First-principles data

Within HSE06 at r2SCAN's lattice, C on O's site next to N on O's site in monoclinic HfO2 (space group P21/c) (charge +2, at a 3-fold site of O, C1 symmetry, local vibrational mode: the only one, mainly a stretch of N-C) (remark: its lab check passed, but had no case like this) is found to have an ω_harm of 1771 cm-1.
The band of the C-C stretch of CH bonded to two C (mixed with the bend of CH bonded to two C; the highest in wavenumber of 4 such; 2 modes per cell) at the reacting site after the step O-H* + SiPh(OMe)3 → O-SiPh(OMe)2* + MeOH on hydroxylated (101) face of α-cristobalite SiO2 with 4.9 OH nm⁻² present as single silanols (simulation cell of 1.6 nm²) was studied in rev-vdW-DF2 (remark: such values missed their lab check in r2SCAN+rVV10; the product may have lower forms), where its intensity-weighted band center in the harmonic approximation equals 1587 cm-1.
the gas-phase reaction MoCl5(SH) → MoCl5 + SH was studied in PBE0-D3(BJ), where its Mo-S bond length to the leaving ligand in the reactant equals 2.350 Å, its total Wiberg-Mayer bond order to the leaving ligand equals 1.14, its relaxed force constant of the bond that breaks equals 188 N/m, its q_Bader(LG), reactant (LG = leaving group) equals -0.15 e and its vertical electronic dissociation energy (unrelaxed fragments) equals 174 kJ mol⁻¹.
A Zn atom (neighbours O at 1.92, 1.94 and 1.95 Å; nearest metal Ga at 2.89 Å; 1.7 Å from the defect) at an O vacancy (charge +1; the missing O was bonded to 2 Ga and 1 Zn; nearest metals Ga at 1.6 Å, Zn at 1.7 Å, Ga at 2.1 Å, Zn at 3.6 Å and Zn at 3.6 Å) in InGaZnO4 quenched into the amorphous state at 3 K ps⁻¹ was studied in r2SCAN (remark: a learned potential made the glass; this form is never the stable one in HSE06), where its Ns↑ − Ns↓ in the atom's PAW sphere equals 0.029 electrons, its p-orbital spin population in the atom's PAW sphere equals 0.040 electrons and its net spin of d character in the atom's projector augmented-wave sphere equals 0.012 electrons.
Within PBEsol on r2SCAN geometries, one impact of a neutral 50 eV Ar atom on Si(100)-2×1 fully covered by H-Si-Si-H dimers (incident along the normal, on a line that passes 1.92 Å from Si 1.2 Å below the top and 0.14 Å from Si 2.5 Å below the top, slab at 0 K, at the moment of the greatest force on the projectile) (remark: not checked against measurements; one trajectory, not a mean) is found to have a system potential energy measured from that of the unperturbed target and the free projectile of 23.41 eV.
The Zn-vacancy pair (ZnAl–VAl) in α-Al2O3 (space group R-3c) (at the global minimum of its migration energy profile) was studied in PBEsol (remark: the pair may not be bound; a rival form or path lies close; not checked against measurements), where its ΔV_rel (q = -4, EF = EV) equals 13.6 Å^3 and its defect relaxation volume in charge state -4 at EF = E_CBM equals -19.2 Å^3.
the VAl3(103) surface (space group I4/mmm) (outer planes as cut: Al/Al/V/Al at depths of 0.0/0.6/1.1/1.7 Å, axes: 3.8 × 3.8 × 8.3 Å) was studied in optB88-vdW//rev-vdW-DF2 (remark: not checked against measurements), where its work function equals 4.49 eV.
Within PBEsol, P segregated at the Σ7 (21-30)[0001] symmetric tilt grain boundary in hcp Ru (A = 0.61 nm² per solute) (remark: only its sign in r2SCAN was checked against measurements; the host has moments that may be an artifact) is found to have a Rice-Wang embrittlement energy per solute atom, signed negative for embrittlers and positive for cohesion enhancers, solute not redistributed after cleavage of -0.94 eV.
monoclinic (P21/c) Hf0.5Zr0.5O2 with uncompensated vacancies on 3.12% of the O sites (stress-free, one quasi-random Hf16Zr16O62 cell) was studied in r2SCAN+rVV10, where its mean atomic charge of Hf from Bader analysis equals 2.72 e, its mean atomic charge of Zr from Bader analysis equals 2.53 e and its mean atomic charge of O from Bader analysis equals -1.35 e.
Pd on Ni's site in NiSi (space group Pnma) was studied in PBEsol (remark: not checked against measurements), where its defect formation energy relative to the lowest-energy Pd site at the Ni-rich limit where a native defect becomes spontaneous equals 0.29 eV, its defect formation energy relative to the lowest-energy Pd site at the Si-rich limit where a native defect becomes spontaneous equals 0.00 eV and its relative formation energy of Pd (most stable site = 0) at chemical potentials midway between the two limits equals 0.00 eV.
CHCHCCHCH(ads) → CHCHC(ads) + C2H2(ads) on PtSi(011) with Si termination, axes b < a < c was studied in harmonic transition-state theory on rev-vdW-DF2 (remark: this method missed its lab check on barriers), where its log10 k_fwd (s⁻¹) at 200 °C equals -14.7, its log10 k_fwd (s⁻¹) at 300 °C equals -9.7 and its log10 k_fwd (s⁻¹) at 400 °C equals -6.2.
Within LDA, (Al, Cl) co-doped rutile TiO2 with 2 Al replacing Ti and 2 Cl replacing O in 8 formula units (lowest-energy configuration found, relaxed to zero stress, space group Cm, parent rutile axes with a ≤ b) (remark: the same calculation in r2SCAN+rVV10 missed its lab check; the cell is polar, so this may be a frozen ferroelectric's response; undoped rutile TiO2 comes out much too soft) is found to have a soft-mode frequency (E ∥ a) of 98 cm-1, a soft-mode frequency along the b axis of 98 cm-1, a soft-mode frequency ωs in the c direction of 167 cm-1, a relative weight of the soft mode in the phonon part of the permittivity (E ∥ a) of 0.13, a soft-mode fraction of the ionic dielectric tensor component ε_ion,bb of 0.13 and a proportion of the ionic dielectric response along c arising from the soft phonon of 0.20.
the aqueous-phase conversion of [PdCl(H2O)3]⁺ to [PdCl(OH)(H2O)2] with release of H⁺ was studied in ωB97M-V/C-PCM//B3LYP-D4 with no outer waters and a literature proton hydration energy (remark: the same calculation in ωB97M-V/SMD missed its lab check), where its acid ionization constant (pK_a) at 25 °C equals -2.4.
Within HSE06 ΔSCF on r2SCAN geometries, an O atom (neighbours Ga at 1.89 Å (which has 4 O), Ga at 1.94 Å (5 O), Zn at 1.99 Å (3 O), Zn at 2.18 Å (4 O); 2.5 Å from the defect) at an O vacancy (charge 0; the missing O was bonded to 1 Ga and 3 Zn; nearest metals Zn at 1.5 Å, Ga at 1.7 Å, Zn at 1.8 Å, Zn at 2.5 Å and Ga at 3.3 Å) in amorphous Ga-Zn mixed oxide with a molar Ga-to-Zn ratio of 1:1 (remark: not checked against measurements; a learned potential made the glass) is found to have an O 1s BE shift vs. mean O BE of the defect-free film of 0.24 eV.
gaseous SiH3(SH) (name: (sulfanyl)silane) was studied in r2SCAN-D4//ωB97X-D3(BJ) (remark: not checked against measurements; the ion is at best metastable), where its adiabatic electron affinity EA_ad equals -0.33 eV and its anion vertical electron detachment energy (VEDE) equals 1.25 eV.
polar o-Hf0.5Zr0.5O2 with 6.25% of the cations replaced by Ca and 3.12% of the O sites left vacant as compensation (coherently strained (111) film, 0% biaxial, disorder represented by one Hf15Zr15Ca2O62 quasirandom cell, single ferroelectric domain, 1-axis long, 3-axis parallel to the fluorite-referenced polarization) was studied in LDA (remark: not checked against measurements), where its C11 equals 372 GPa, its C22 equals 378 GPa, its C33 equals 380 GPa, its C23 equals 135 GPa, its C13 equals 134 GPa and its C12 equals 162 GPa.
The reaction O-H* + MoO2Cl2 → O-MoO2Cl* + HCl at a full inhibitor layer of (dimethylamino)trimethylsilane (bound by SiMe3(NMe2) + H* → SiC3H9* + C2H7N; 2.0 per nm²), less one molecule per cell, on β-Si3N4(0001) with surface group densities of 6.0 nm⁻² (OH) and 6.0 nm⁻² (NH) (supercell area of 1.50 nm²) was studied in optB88-vdW//r2SCAN+rVV10 (remark: not checked against measurements; the slab has a lower form), where its transition-state energy relative to the separated reactants equals -0.07 eV, its activation energy from the adsorbed state equals 0.70 eV, its reaction energy from the separated reactants to the adsorbed products equals -0.42 eV and its reaction energy between isolated reactants and isolated products equals -0.17 eV.
Within rev-vdW-DF2//r2SCAN+rVV10, the reaction SiHCl(g) → SiHCl* (addition to dangling bonds; the Si atom bridges the two sites) at two bonded surface atoms (bare Ge and bare Ge) on otherwise H-terminated Si(110) (surface supercell of 1.25 nm²) (remark: not checked against measurements) is found to have a reaction energy relative to the separated reactants of -2.05 eV.
the gas-phase dissociative electron attachment e⁻ + c-Si6H12 → H11Si6⁻ (SMILES [SiH]1[SiH2][SiH2][SiH2][SiH2][SiH2]1) + H (parent molecule: cyclohexasilane) was studied in r2SCAN-D4//ωB97X-D3(BJ) (remark: not checked against measurements), where its Eth (thermochemical, 0 K) equals 1.10 eV.
Within PBE0-D3(BJ), gaseous ZrF2Cl2 is found to have a permanent dipole moment of 0.07 D, an ε_HOMO of -9.78 eV, a calculated HOMO–LUMO gap of 7.57 eV, an E_ZPE of 17.2 kJ mol⁻¹, an entropy at 298 K and standard pressure of 359 J/(mol K) and a harmonic ν̃ of the most intense IR band of 686 cm-1.
When SiC (4H, P63mc) is measured, the defect level below the conduction band is 410 meV, or 0.41 eV (for S, donor, cubic site (assignment uncertain), Hall effect) and the defect level below the conduction band is 275 meV (for S, donor, shallower level, assigned to hexagonal site, Hall effect). S on C's site in 4H-SiC (space group P63mc) (on the hexagonal site of C, net spin 1 μB at charge +1 and 0 μB at charge 0) was studied in HSE06, where its ε(+/0) − Ev equals 2.77 eV and its Ec − ε(+/0) equals 0.37 eV.
Within HSE06+rVV10 on r2SCAN+rVV10 geometries, single Zn atom on free-standing graphene with a six-atom vacancy (one ring removed) whose 6 edge atoms are each terminated by one H (remark: the same calculation in r2SCAN+rVV10 missed its lab check) is found to have a −ΔE_ads at the most stable site, relative to the free atom of 0.19 eV, an energy of the transition state for crossing the sheet, with the free atom as zero of 1.99 eV, an energy relative to an adatom on the pristine sheet at its deepest site of -0.04 eV and a saddle-point energy for permeation through the sheet, relative to an adatom on the pristine sheet of 2.14 eV.
Within rev-vdW-DF2//r2SCAN+rVV10, the reaction HfCl4 → HfCl3* + Cl* at a full inhibitor layer of trimethoxy(propyl)silane (bound by Si(nPr)(OMe)3 → SiC5H13O2* + CH2O* + ½ H2; 2.0 per nm²) on bare W(110) (1.48 nm² cell) (remark: not checked against measurements; a lower path may exist; the inhibitors move aside, over an unknown barrier; the top may be a constrained point on the way into the layer) is found to have a transition-state energy relative to the separated reactants of -0.33 eV and a ΔETS, inhibited minus uninhibited surface, each at its best site of 2.28 eV.
P42/nmc-phase HfO2 with 3.12% Ca cation substitution, charge-compensated by vacancies on 1.56% of O sites, plus uncompensated vacancies on another 1.56% of O sites (σ = 0, single SQS configuration, Hf31CaO62) was studied in LDA (remark: not checked against measurements; the tetragonal cell is distorted, and is tetragonal only on average), where its calculated band-gap energy (counting any defect levels) equals 1.29 eV.
a Si dangling bond (backed by two N and one O) near the interface of Si2N2O on Si(001) (3.4 Å into the amorphous Si2N2O from interface 2, total charge 0, reaction: Si-H + HF → Si-F + H2) was studied in HISS (remark: one path at one site in one model; the reactants have a lower arrangement; not checked against measurements), where its activation energy of the forward reaction equals 1.64 eV and its energy of the final state relative to the initial state equals -0.80 eV.
the F_O defect in a-Ga-Zn-O (Ga/Zn = 1/2) (O site originally coordinated by Ga (1.92 Å) and three Zn (1.96, 1.99, 2.09 Å), EF at the CBM, referenced to ½F2 and ½O2) was studied in HSE06 (relaxed in HSE06) (remark: a learned potential made the glass; not checked against measurements; one site in one model; the ion has left its site, so it's more like an interstitial near a neutral vacancy; includes a lasting rearrangement of the glass), where its formation energy of the defect in the -1 charge state equals -0.49 eV.
the reaction Mo((CH3)3CN)2(N(CH3)2)2* + O* → Mo((CH3)3CN)2(CH3NCH2)(N(CH3)2)* + OH* on Mo(110) was studied in r2SCAN+rVV10//rev-vdW-DF2 (remark: the same calculation in rev-vdW-DF2 missed its lab check), where its Ea relative to separately adsorbed reactants equals 1.48 eV.
the gas-phase reaction ReCp(CO)2(NCMe) → ReCp(CO)2 + MeCN (NCMe: acetonitrile) was studied in ωB97M-V//PBE0-D3(BJ) (remark: not checked against measurements), where its enthalpy of bond dissociation at 298 K equals 165.4 kJ mol⁻¹, its reaction Gibbs energy, ΔrG, at T = 298 K and p = 1 bar equals 122 kJ mol⁻¹, its reaction Gibbs energy, ΔrG, at T = 500 K and p = 1 bar equals 91 kJ mol⁻¹ and its reaction Gibbs energy, ΔrG, at T = 700 K and p = 1 bar equals 60 kJ mol⁻¹.
Within r2SCAN+rVV10, Cu_5 cluster on the clean GaAs(110) surface (not reacted with the substrate) (remark: this method missed its lab check; may include a change of the surface itself; an atom lies within the surface; the flat form isn't level) is found to have an energy of the heaped or upright form less the flat-lying form of -0.32 eV.
An O atom (bonded to 4 In at 2.06 to 2.27 Å) in amorphous In-Ga-Zn oxide (In:Ga:Zn = 4:1:1) (defect-free, quenched sample 2) was studied in LAK on r2SCAN geometries (remark: such values missed their lab check; a learned potential made the glass), where its ¹⁷O quadrupolar coupling constant C_Q equals -1.74 MHz.
the gas-phase dissociative ionization e⁻ + TaI → Ta + I⁺ + 2 e⁻ was studied in r2SCAN-D4//ωB97X-D3(BJ) (remark: not checked against measurements; includes a large, rough spin-orbit shift; a ground state's spin is unsure; an atom's spin-orbit lowering may be too small), where its Eth (thermochemical, 0 K) equals 13.33 eV.
Within RPBE//rev-vdW-DF2, the dissociation of adsorbed CH2CCH into adsorbed CH2CC and H on Ir(211) (remark: not checked against measurements) is found to have a ΔE_rxn (species adsorbed separately) of -0.46 eV.